r2SCAN meta-GGA gives Ti$_8$In$_2$C$_3$N$_3$ [No. 164] a C 2p electron count per atom (filled states) of 3.3, a barycentre of the filled part of the C 2p band referenced to the Fermi energy of -3.38 eV, a N 2p electron count per atom (filled states) of 4.2 and a barycentre of the filled part of the N 2p band referenced to the Fermi energy of -5.48 eV.
r2SCAN meta-GGA gives AgAl [No. 59] an Ag 4d electron count per atom (filled states) of 9.8, a barycentre of the filled part of the Ag 4d band referenced to the Fermi energy of -5.83 eV, an Al 3p electron count per atom (filled states) of 2.4 and a barycentre of the filled part of the Al 3p band referenced to the Fermi energy of -4.21 eV.
r2SCAN meta-GGA predicts that FePd$_6$Pt$_3$ [No. 11] has a Fe 3d electron count per atom (filled states) of 6.3, a barycentre of the filled part of the Fe 3d band referenced to the Fermi energy of -4.02 eV, a Pd 4d electron count per atom (filled states) of 9.3, a barycentre of the filled part of the Pd 4d band referenced to the Fermi energy of -2.90 eV, a Pt 5d electron count per atom (filled states) of 9.0 and a barycentre of the filled part of the Pt 5d band referenced to the Fermi energy of -2.97 eV.
r2SCAN meta-GGA gives Cu$_5$Au$_6$Sb [No. 10] a Sb 5p electron count per atom (filled states) of 3.7 and a barycentre of the filled part of the Sb 5p band referenced to the Fermi energy of -4.39 eV.